Calculated properties

compound  space group  system  method  remark  result  expt.
SnGeO4  P21/c  (010) surface, 5.0 Å film  PBE0@PBE  -  computed minimum direct energy gap 3.434 eV  -
Sn2TaHfS8  P2/m  freestanding sheet, number of layers: 1  rev-vdW-DF2  -  work function φ 6.03 eV  -
YNbN2S  P-6m2  -  PBE  -  computed band-gap energy 0.19 eV  -
zinc-blende HgSe  F-43m  (110) surface, 8.7 Å film  HSE06  -  IP 5.82 eV  HgSe (F-43m): ionisation energy = 5.8 eV (photoelectric threshold)
MgZn3Te4  I-42m  -  PBEsol  -  average volume per atom 29.1 Å^3/atom  -
SnInAu(0001) surface  R-3m  film thickness 22.9 Å  PBEsol  -  specific surface energy 0.50 J/m^2  -
ordered In0.5Ga0.5Se  R3m  freestanding sheet, 2-layer slab  SCAN  doubtful  electron affinity (EA) 4.27 eV  -
NbTiO4  Imm2  -  AM05  -  formation energy from the elements -2.82 eV/atom  -